First-principles data

Within r2SCAN+rVV10, the reaction O-H* + PH3 → O-PH2* + H2 on dried a-SiO2 with strained, exposed Si sites and 1.4 free OH/nm² (1.45 nm² cell) (remark: one patch of a glass that a learned potential made; other bonds change too; the slab has a lower form) is found to have a Bader charge of the reacting O atom at the transition state of -1.43 e and a Bader charge of the reacting P atom at the transition state of 1.56 e.